We ran PBEsol ΔSCF on r²SCAN+rVV10 geometries on a surface N atom (bonded to 3 Si, and to Zn of the adsorbate; 1.7 Å below the adsorbate-free surface's top heavy atom) beside reacted ZnEt2 (split into C2H5Zn (on N and Si) and C2H5 (on Si)) on bare (0001)-oriented β-Si3N4 surface (adsorbate coverage of 0.67 per nm²) (remark: its lab check passed, but had no case like this; the surface is metastable, as it has a lower form; other products may be lower) and found that its N 1s XPS peak position on a binding-energy scale zeroed at the adsorbate-free surface's vacuum level and calibrated with one measured line is 402.95 eV and its N 1s relative binding energy (substrate line set to zero) is 0.14 eV.